First-principles data

We ran PET-OMAD-S (machine-learned potential) on NbTa$_{2}$Mo (F$\bar{4}$3m) and found that its energy of formation is -0.05 eV/atom. When CaPtN (P42/mmc) is calculated with HSE06 hybrid DFT, the energy of formation is -0.69 eV/atom. When AlCl3 (R-3) (at 6 GPa) is calculated with vdW-DF2 (remark: without LO-TO splitting), the top optical phonon is 431 cm-1. We ran r2SCAN meta-GGA on Pt$_{3}$InC (Pm$\bar{3}$m) and found that its density of states within about 0.2 eV of the Fermi level is 0.441 states/eV per atom. We ran r2SCAN meta-GGA on Ti$_{2}$AlN (R3m) and found that its resistivity times mean free path, ρλ (in the basal plane) is 12.70 10⁻¹⁶ Ω m² and its resistivity times mean free path, ρλ (along c) is 19.28 10⁻¹⁶ Ω m². We ran MVS on Hg5Se2Te3 (I-4m2) and found that its computed band gap is 0.67 eV. When Er$_{2}$In$_{2}$S (R$\bar{3}$m) is calculated with r2SCAN meta-GGA, the net moment is 1.07 μB/atom. When Mn$_{4}$CP (I422) is calculated with PBEsol+SOC, the largest orbital moment on one atom, in size is 0.015 μB. We ran MACE-MPA-0 (machine-learned potential) on Ca$_{3}$GaO (Pm$\bar{3}$m) ((001) plane strained biaxially by -1.6%) and found that its energy relative to the unstrained cell is 2.722 meV/atom and its mean in-plane stress, positive in tension is -1.269 GPa. We ran DD-PBE0 on NaYSe$_{2}$ (P$\bar{3}$m1) and found that its computed band gap is 2.82 eV. When Al$_{4}$BP$_{5}$ (R3m) is calculated with HSE06 hybrid DFT, the computed smallest direct gap is 1.881 eV and the hole mass (harmonic mean over directions) is 0.351 m_e. When TaCo$_{2}$In (Fm$\bar{3}$m) is calculated with HSE12s (remark: doubtful), the lowest optical phonon at the zone centre (negative if imaginary) is 151.8 cm⁻¹. When Y$_{2}$ZnGa$_{3}$ (P3m1) is calculated with GGA-PBEsol, the density of states within about 0.2 eV of the Fermi level is 0.488 states/eV per atom, the shear modulus (Hill average) is 54.66 GPa, the Young's modulus (Hill average) is 134.0 GPa, the elastic constant C11 is 170.2 GPa, the elastic constant C12 is 39.03 GPa and the elastic constant C13 is 61.07 GPa. We ran r2SCAN meta-GGA on BaSr$_{2}$Al$_{3}$Sn$_{3}$H$_{3}$ (R3) and found that its volume is 23.2 Å³/atom. When half-Heusler TiPtGe (F$\bar{4}$3m) ((110) plane strained biaxially by -3%) is calculated with GGA-PBEsol, the volume is 16.7 Å³/atom. When InGa3Te2Se2 (R3m) (+1% biaxial strain in the (0001) plane, other dimensions held) is calculated with r2SCAN+D3(BJ), the mean distance to the nearest neighbour is 2.567 Å, the shortest distance from Se to its first shell of neighbours is 2.539 Å and the longest distance from Se to its first shell of neighbours is 2.543 Å.